We ran HLE17 on orthorhombic Ga₅P₃Se₃ [Pmm2] and found that its calculated smallest direct gap is 1.057 eV. We ran evGW@r2SCAN on tetragonal CuHg₂AlSe₄ [I-4] (keeping the CuHg₂AlS₄ lattice) and found that its calculated smallest direct gap is 0.897 eV. We ran DFT (PBEsol) on trigonal RbGaGeBr₆ [P312] and found that its calculated smallest direct gap is 2.119 eV. When orthorhombic ordered Rb₀.₅Li₀.₅Br [Immm] (P = 3 GPa) is calculated with DFT (PBEsol), the calculated smallest direct gap is 4.263 eV. When 1T-hafnium disulfide (biaxial ε_∥ = +1.5%, (0001) plane) is calculated with PBE0, the calculated smallest direct gap is 3.473 eV. We ran r2SCANh on tetragonal AgHg₂BSe₄ [I-4] and found that its calculated smallest direct gap is 0.581 eV. We ran DD-r2SCANH on rhombohedral HfTi₂S₆ [R-3] and found that its calculated smallest direct gap is 1.464 eV. We ran HSE06 hybrid DFT on ZnAlAsS [R3m] (+3% biaxial strain in the (10-10) plane) and found that its calculated smallest direct gap is 1.853 eV.